Simulation summary

ligand exchange between [MoO3(OH)]⁻ and H2O2 yielding [MoO2(O2)(OH)]⁻ and H2O in aqueous solution, ligand, in any protonation state: peroxide
functional: LC-ωPBE-D3(BJ)/SMD//B3LYP-D4 with no outer waters
remark: not checked against measurements, and ωB97M-V/SMD's mean absolute error on binding constants is 8.1 log units
log10 of the equilibrium constant at 25 °C: 3.7

HfO2 (hafnia) [Pca21], O vacancy (V_O), most stable configuration of each charge state
functional: HSE06
remark: the supercell may bias an open shell's anisotropy; not checked against measurements
slope of the formation energy with tensile biaxial strain in the (001) plane (charge +1, Fermi level at the valence band top): 39 meV/%
slope of the formation energy with tensile strain under uniaxial stress along [100] (charge +1, Fermi level at the valence band top): -2 meV/%

fluorinated m-HfO2(-111) with 18.3 F/nm², reaction Hf(py)* + pyridine(g) → Hf(py)2* (py = pyridine) at a top Hf atom (originally bonded to already come out onto the surface, 6.3 Å from its site, and has 6 F), 1.31 nm² cell of a rebuilt version of the surface
functional: r2SCAN+rVV10
remark: not checked against measurements; crowded by its periodic images; the surface has many rebuilt forms, and lower ones may exist; the surface is metastable, as it has a lower form
reaction energy of the ligand's uptake: -1.80 eV

ZrSiO4 (zirconium orthosilicate) [I41/amd], Au substitutional on Si (Au_Si)
functional: r2SCAN with HSE06 band edges
remark: such peaks were too low in GaN
emission peak if radiative (hole capture at charge -2): 2.48 eV

fluorinated bixbyite In2O3(111), with 3.4 F per nm², reaction In* + 3 F* + 3 CH4(g) → In vacancy + In(CH3)3(g) + 3 HF(g) at a top In atom (originally bonded to 3 O and 3 F), 1.78 nm² cell
functional: RPBE//r2SCAN+rVV10
remark: r2SCAN+rVV10 missed its lab check on which materials etch
overall reaction energy per atom removed: 6.51 eV

amorphous indium gallium oxide with an atomic In:Ga ratio of 2:1, O atom (neighbours In at 2.12 Å (which has 5 O), In at 2.19 Å (5 O), In at 2.27 Å (5 O), In at 2.45 Å (6 O); 3.26 Å from the defect) at an O vacancy (charge +1; the missing O was bonded to 4 In; nearest metals In at 2.1 Å, In at 2.2 Å, In at 2.3 Å, In at 2.7 Å and Ga at 3.6 Å)
functional: HSE06 on r2SCAN geometries
remark: a learned potential made the glass; this form is never the stable one in HSE06
net s spin on the atom (in its PAW sphere): 0.007 electrons
net p spin on the atom (in its PAW sphere): 0.072 electrons

first transition state in the aqueous cleavage of the B-O bond of [B(OH)3-OSiH3]⁻ (a cluster model of borosilicate glass) by water (helped by H3PO4), 3 further explicit waters, etchant at 1 mol/L, dissociative path; at this point: B-O breaks and 2 H transfers
functional: ωB97M-V/SMD//B3LYP-D4
B-O Wiberg bond order (bond to the leaving group): 0.56
intrinsic atomic orbital charge on the central B: 0.88 e
intrinsic atomic orbital charge on the leaving O: -0.83 e

InP(110) slab, initially bare, with F surface coverage of 10.9 atoms per square nanometre, reaction HF(g) → F(surface) + 1/2 H2(g), surface area of 1.47 nm² per cell
functional: rev-vdW-DF2//r2SCAN+rVV10
remark: r2SCAN+rVV10 missed its lab check on metals; a rebuilt layer, which a real surface needn't reach
mean reaction energy (from zero up to this coverage): -0.58 eV

gas-phase reaction CH3NHCH2CH2N(CH3)CH3 → CH3NHCHCH2 + HN(CH3)2
functional: RPBE//PBE0-D3(BJ)
remark: not checked against measurements
reaction enthalpy at 298 K: 4.3 kJ/mol

WOCl3(a) → WCl3(a) + O(a) on the W(110) facet
functional: harmonic transition-state theory on RPBE//rev-vdW-DF2
remark: the saddle has no imaginary mode on a rigid slab; further bonds break past the saddle
log10 of the forward rate constant in s⁻¹ (200 °C): 2.9
log10 of the forward rate constant in s⁻¹ (300 °C): 4.6
log10 of the forward rate constant in s⁻¹ (400 °C): 5.9
log10 of the backward rate constant in s⁻¹ (300 °C, per site at unit coverages): 1.5

surface reaction HCOOH_ads → CHOH_ads + O_ads on Rh(111) with 3.0 × 10¹⁴ cm⁻² of preadsorbed CH2CHCH2, in-plane cell area 1.01 nm²
functional: r2SCAN+rVV10//rev-vdW-DF2
remark: not checked against measurements; the slab's lower magnetic state isn't used
reaction energy (each species adsorbed separately): 0.02 eV

aqueous conversion of [GaF3(OH)(H2O)2]⁻ (octahedral, singlet) to [GaF3(OH)]⁻ (tetrahedral, singlet), liquid water as the balancing species
functional: LC-ωPBE-D3(BJ)/SMD//B3LYP-D4 with no outer waters
remark: not checked against measurements
standard Gibbs energy change at 25 °C: -48.3 kJ/mol

Si(100)-(2×1) surface with every surface dimer terminated by one H per atom, etch step (*Si)2(*SiH)SnF + HF(g) + H2O(g) → (*Si)(*SiH)SnF2 + *SiH + H2O(g) (HF breaking the Sn-Si back bond, with H2O as the proton's relay; Sn in place of the reacting Si atom), surface area of 1.18 nm² per cell
functional: HSE06-D3(BJ)//r2SCAN+rVV10
remark: r2SCAN+rVV10 missed its lab check on barriers
activation barrier (from the adsorbed state): 1.80 eV
transition-state energy (relative to the separated reactants): 0.77 eV
reverse barrier (from the adsorbed products): 1.10 eV

the aqueous equilibrium [Au(S2O3)(H2O)]⁻ + S2O3²⁻ ⇌ [Au(S2O3)2]³⁻ + H2O, ligand, in any protonation state: thiosulfate
functional: LC-ωPBE-D3(BJ)/SMD//B3LYP-D4 with no outer waters
remark: the same calculation in ωB97M-V/SMD missed its lab check; the method's mean absolute error on like measurements is 8.8 log units
log10 of the binding constant at 25 °C: 18.5

gaseous Fe(iPrCp)2
functional: ωB97M-V//PBE0-D3(BJ)
ground-state spin multiplicity: 1

the product complex of the gas-phase ligand exchange RhCl3 + Al(C2H5)3 → Rh(C2H5)Cl2 + Al(C2H5)2Cl, singlet
functional: ωB97X-D3(BJ)
Rh-Al distance (additional bond between the two reactants): 2.46 Å
Rh-Al Mayer bond order (additional bond between the two reactants): 0.34
Rh-C distance (additional bond between the two reactants): 2.07 Å
Rh-C Mayer bond order (additional bond between the two reactants): 0.85
Cl-Al distance (additional bond between the two reactants): 2.20 Å
Cl-Al Mayer bond order (additional bond between the two reactants): 0.75